Calculated properties

1. perovskite BaTiO3 with 1 Sc substituting for Ti and 1 H interstitial per 8 formula units, lowest arrangement found, stress-free, space group P1, pseudocubic axes a ≤ b ≤ c: r2SCAN+rVV10 (remark: not checked against measurements; includes local shifts around the defects) average Ti polar off-centering along a 0.010 Å, average polar displacement of Ti along b 0.045 Å, avg. Ti polar shift ∥ c 0.145 Å
2. rutile TiO2 with 1 Dy for Ti and 1 interstitial H in 16 formula units, lowest arrangement found, stress-free, space group P1, the ideal rutile cell's axes a ≤ b: r2SCAN+rVV10 (remark: not checked against measurements; the rutile cell can't hold a distortion that may lower it; undoped rutile TiO2 comes out much too soft; includes local shifts around the defects) average Ti polar off-centering along a 0.017 Å, average polar displacement of Ti along b 0.019 Å, avg. Ti polar shift ∥ c 0.026 Å